rev-vdW-DF2//r2SCAN+rVV10 run on bare Ru(0001), reaction Hf(NO3)4 → HfN4O12* (with its ring open) at a full inhibitor layer of acetylacetone (enol) (bound by Hacac → C5H7O2* + ½ H2; 2.5 per nm²), 1.57 nm² cell (remark: not checked against measurements; the inhibitors move aside, over an unknown barrier) finished: reaction energy to the adsorbed products, relative to the separated reactants = -3.27 eV
PBEsol + non-self-consistent spin-orbit coupling on rescaled r2SCAN geometries run on niobium arsenide (space group I41md), free-standing (100) slab, 0.69 nm thick,, 4 ML, T = 300 K, I ∥ [001] (remark: not checked against measurements; a slightly lower magnetic state may exist) finished: width-normalized ballistic conductance at ΔEF = -0.2 eV = 0.820 G₀/nm, width-normalized ballistic conductance at ΔEF = -0.1 eV = 1.35 G₀/nm, width-normalized ballistic conductance at ΔEF = +0.1 eV = 2.30 G₀/nm, width-normalized ballistic conductance at ΔEF = +0.2 eV = 2.48 G₀/nm
TASK on r2SCAN geometries run on Ge (Fd-3m) with Tl on 3.12% of the Ge sites (1.4×10²¹ cm⁻³), periodic array of neutral dopants, at the undoped r2SCAN lattice, no spin-orbit coupling, conduction band edge taken at L (remark: the same calculation in HSE06 missed its lab check; the band edge that is followed isn't the host's outermost in this method) finished: calculated Eg(doped) − Eg(undoped), taken between host-like band edges = -0.191 eV
PBE0-D3(BJ)//ωB97X-D3(BJ) run on gaseous SiMe3(NCO), name: (isocyanato)trimethylsilane (remark: not checked against measurements; the ion is at best metastable) finished: vertical electron detachment energy of the anion = 1.22 eV
HSE06 run on wz-AlN:La (8.33 at.% of cations) with La in unbroken [0001] columns, fully relaxed Al44La4N48 supercell (remark: this method missed its lab check) finished: calculated E_gap (counting any defect levels) = 4.58 eV
r2SCAN run on monoclinic (P21/c) ZrO2 with Ca on 3.12% of the cation sites and compensating vacancies on 1.56% of the O sites, stress-free, one quasi-random Zr31CaO63 cell (remark: not checked against measurements) finished: average ion-clamped dielectric constant ε∞ = 4.78
ωB97M-V/SMD//B3LYP-D4 run on Ge-Si bond oxidation in an aqueous medium with HO2⁻ as the oxidant (SiGe represented by a GeH2(SiH3)-SiH3 cluster), microsolvated by 2 additional H2O, c(etchant) = 1 mol/L, oxidation in multiple steps (remark: this method missed its lab check) finished: relative electronic energy of the pre-reactive complex (separated reactants set to zero) = -23.1 kJ mol⁻¹, electronic energy of the intermediate relative to the separated reactants (with the bond whole) = -46.5 kJ/mol, electronic energy of the second transition state relative to the separated reactants (Ge-O forms, Ge-Si breaks and O-O breaks) = -9.2 kJ/mol, electronic energy ΔE of the product complex referenced to the free reactants = -471.7 kJ mol⁻¹
LAK on r2SCAN geometries run on Ga-Zn-O in the amorphous phase (Ga:Zn at. ratio 1:5), Zn atom (neighbours O at 1.93, 1.95 and 1.96 Å; nearest metal Ga at 2.67 Å; 4.94 Å from the defect) at an O vacancy holding one H (charge 0; as H on metal; the missing O was bonded to 1 Ga and 2 Zn; nearest metals Zn at 1.8 Å, Zn at 2.1 Å, Zn at 2.7 Å, Zn at 2.8 Å and Ga at 2.8 Å) (remark: not checked against measurements; a learned potential made the glass; the structure isn't a minimum in HSE06; the isotropic part lacks core polarization; this form is never the stable one in HSE06) finished: Fermi contact term a_iso for ⁶⁷Zn = 218 MHz, smallest-magnitude principal value of the ⁶⁷Zn hyperfine tensor = 206 MHz, ⁶⁷Zn hyperfine tensor eigenvalue of second-largest magnitude = 208 MHz, principal value of A(⁶⁷Zn) with the largest magnitude = 240 MHz